NV⁻ in diamond with side Ge at (−1, −1, 0)% strain, 0.7% ¹³C
functional: our DFT code (PBE, 216 sites) and PyCCE
nuclear memories per centre: 0.223
Ramsey time T2*: 2.52 µs

NV⁻ in 3C-SiC at (+0.8, +0.8, 0)% strain, 1.1% ¹³C and 2.5% ²⁹Si
functional: VASP (HSE06) and PyCCE
nuclear memories per centre: 0.372
Ramsey time T2*: 2.93 µs
Hahn-echo time T2: 2.00 ms

NV⁻ in strained 3C-SiC (back-site Sn, ε = (0, 0, +1)%, [¹³C] = 2.1%, [²⁹Si] = 2.2%)
functional: r2SCAN hyperfine tensors
nuclear memories per centre: 0.534